{"formula": "reaction Ni(dmap)* + H* → Ni* + Hdmap* on Al-terminated NiAl(100)", "case": "Hdmap: 1-dimethylamino-2-propanol, dmap: 1-dimethylamino-2-propoxide", "xc": "r2SCAN+rVV10//rev-vdW-DF2", "remark": "this method puts whole depositions too far uphill", "reaction energy at infinite separation of the adsorbed species [eV]": 1.96}
{"formula": "the reaction HCOOH* → CHOH* + O* on Ir(211) precovered with 9.1 CO per nm²", "case": "1.09 nm² cell", "xc": "r2SCAN+rVV10//rev-vdW-DF2", "remark": "not checked against measurements", "reaction energy at infinite separation of the adsorbed species [eV]": 1.02}
{"formula": "CH₃C(CH)N* → CH₂C(CH)N* + H* step on the (101) face of Al/Cu-terminated θ-CuAl₂", "xc": "optB88-vdW//rev-vdW-DF2", "remark": "not checked against measurements; the surface itself rearranges", "reaction energy at infinite separation of the adsorbed species [eV]": 0.37}
{"formula": "SiHN(CH₃)₂* → SiN(CH₃)₂* + H* on Si/Ti-terminated Ti₅Si₃(0001)", "xc": "rev-vdW-DF2", "remark": "not checked against measurements; the program warned about an electronic state", "reaction energy at infinite separation of the adsorbed species [eV]": -0.63}